Calculated properties

Task: estimate the SevenNet-0 (machine-learned potential) result for full-Heusler Ba2AuSb(110) (d_slab = 14.3 Å).
Answer: γ_surf 0.3 J m⁻²